Simulation summary

Compound & Symmetry & Theory & Remark & Formation enthalpy [eV/atom] \\
\hline
monoclinic Ba$_2$HgBiSb & P2$_1$/m, #11 & BLYP & - & -0.90 \\
orthorhombic NaPSSe$_2$ & Immm, #71 & r2SCAN & - & -0.52 \\
tetragonal Sr$_2$K$_2$NiO$_2$S$_2$ & I4/mmm, #139 & r2SCAN & - & -1.67 \\
tetragonal ordered GaP$_{0.4}$As$_{0.6}$ & I$\bar{4}$m2, #119 & WC & - & -0.35 \\
monoclinic ordered Zn$_{0.5}$Cd$_{0.5}$S$_{0.5}$Se$_{0.5}$ & Cm, #8 & HSE06 & - & -0.83 \\
monoclinic Mg$_2$Cd$_3$ZnO$_6$ & C2, #5 & BLYP & - & -1.85 \\
tetragonal ZnIn$_2$SnN$_4$ & I$\bar{4}$, #82 & PBEsol & - & -0.05 \\
kesterite copper cadmium germanium sulfide & - & rev-vdW-DF2 & - & -0.52 \\
monoclinic ordered TaSi$_{0.5}$Ge$_{0.5}$ & P2/m, #10 & N12 & - & -0.33 \\
RhAg5 & P4/mmm & TM & doubtful: it includes the strain energy of another functional's geometry & 0.12 \\
monoclinic ordered Cs$_{0.2}$K$_{0.4}$Na$_{0.4}$H & C2/m, #12 & SOGGA & doubtful: it includes the strain energy of another functional's geometry & -0.12 \\
tetragonal Y$_2$ZrAs$_3$ & I4/mmm, #139 & PET-OMAD-S (machine-learned potential) & - & -1.44 \\
trigonal Bi$_4$Sb$_2$S$_3$ & P$\bar{3}$m1, #164 & optB88-vdW & - & -0.16 \\
tetragonal B$_5$N$_2$P$_2$As & I$\bar{4}$m2, #119 & BEEF-vdW & - & -0.09 \\
rhombohedral ordered GaP$_{0.6}$Sb$_{0.4}$ & R3m, #160 & MS0 & - & -0.23 \\
NiAu2Zn & Pmmm & r2SCAN & - & -0.07 \\